Simulation summary

Ag3VO4 in Pmn21 was studied in DFT (r2SCAN), where its electronic contribution to the dielectric constant from r2SCAN equals 5.13. Within r2SCAN+U+rVV10, bismuth nickel titanium oxide (BiNi2TiO6) in R3, no. 146 is found to have a largest local moment of 1.68 μB, a saturation magnetization of 0.00 T and an energy advantage of parallel spin alignment over the best alternative arrangement of -33 meV per magnetic atom. magnesium beryllium selenide (MgBeSe2) in Pmn2_1, no. 31 was studied in r2SCAN+rVV10, where its ρ equals 4.22 g/cm³, its formation energy ΔEcp relative to the most competing phases equals 42 meV per atom and its cohesive energy Ec equals 3.94 eV atom⁻¹. iron oxide (Fe5O7) in Cm, no. 8 was studied in r2SCAN+U, where its formation energy equals -1.54 eV atom⁻¹. Within r2SCAN+rVV10, lanthanum palladium sulfide (La2Pd2S5) in P4_2/m, no. 84 is found to have a volume of 22.1 Å³ per atom. The (100) surface of NdMo2O7 in Pnma was studied in DFT (r2SCAN), where its WF equals 6.41 eV. The (101) surface of Be2GaAl5Si2N10 in P21 was studied in DFT (r2SCAN), where its surface energy equals 1.91 J/m². Within r2SCANh, CsNaLaTaO5 in P4/nmm, no. 129 is found to have a calculated min. direct gap of 5.14 eV, a calculated band gap with SOC of 5.08 eV, a ρ of 6.31 g/cm³ and a formation energy ΔEcp relative to the most competing phases of -26 meV per atom. Within DFT (r2SCAN), copper hafnium fluoride (CuHfF2) in I4/mmm, no. 139 (remark: the magnetic order is undecided) is found to have a net magnetization of 0.04 μB per atom. Within DFT (r2SCAN), the (001) surface of manganese scandium titanium sulfide (MnScTiS4) in Imma, no. 74 is found to have a surface energy of 0.65 J/m². gallium aluminum boride (Ga2AlB3) in P2_1/m, no. 11 was studied in DFT (r2SCAN), where its formation energy equals 0.07 eV atom⁻¹. Within DFT (r2SCAN), mercury zinc fluoride (HgZnF4) in Cmc2_1, no. 36 is found to have a formation energy of -2.02 eV atom⁻¹. intermetallic CuAgBi in P1, no. 1 was studied in r2SCAN+rVV10, where its formation energy equals 0.04 eV atom⁻¹. Within r2SCAN+U, CaMg3VO5 in R3m is found to have a volume of 10.3 Å³ per atom. Within r2SCAN+U, Cr2OsO6 in P42/mnm is found to have a K0 of 237 GPa. Within r2SCAN+U, nickel hafnium oxide (Ni3HfO5) in P3, no. 143 is found to have a formation energy of -2.05 eV atom⁻¹.